Simulation summary

Q: What does rev-vdW-DF2 give for an ordered monolayer of the carboxylic acid C7HF5O2 (R-COOH → RCOO* + H*, R = pentafluorophenyl, H* on a surface anion) on clean anatase TiO₂(101) surface (3.45 molecules per nm², 2 per cell) (remark: this kind of calculation missed its lab check; such changes were mostly too negative)?
A: The coating-induced work function change Δφ from the vacuum level shift under flat-band conditions is -0.01 eV.